Formula & Space group & Case & Theory & Remark & Theoretical band gap [eV] \\
\hline
orthorhombic GaAuTa$_{2}$ & Cmm2 & - & TM & - & 0.00 \\
monoclinic NbW$_{2}$TiC$_{2}$ & Pm & - & LDA & - & 0.00 \\
cubic perovskite SrSiO$_{3}$ & - & [110] axis strained uniaxially by +1.5% & TM & - & 2.83 \\
L12 Pt$_{3}$Mn & - & (110) plane strained biaxially by -0.8% & PBEsol+DMFT & - & 0.00 \\
cubic AlRuSr$_{2}$O$_{6}$ & Fm$\bar{3}$m & +1.5% biaxial (001) strain at constant perpendicular cell length & PBEsol & not the ground state & 0.00 \\
γ′-AlCo$_{3}$ & - & - & PBEsol+SOC & - & 0.00 \\
rhombohedral Al$_{2}$GaIn$_{2}$N$_{5}$ & R3m & [1$\bar{1}$00] axis strained uniaxially by +2% & HSE06 & - & 1.87 \\
monoclinic GaAlY$_{4}$Si$_{4}$ & C2/m & - & HSE06 & - & 0.00 \\
Cs2LiScCl6 & P-3m1 & on the lattice of Cs2LiAlCl6 & HSE06 & - & 5.51 \\
trigonal MgRbSbI$_{6}$ & P312 & under 6 GPa pressure & RS-DDH & - & 3.12 \\
CsInBr3 & Imm2 & -3% biaxial strain in the (001) plane & r2SCAN & - & 3.07 \\
cubic SnAu$_{4}$Sc$_{4}$Ge$_{3}$ & P$\bar{4}$3m & - & HSE12 & - & 0.57 \\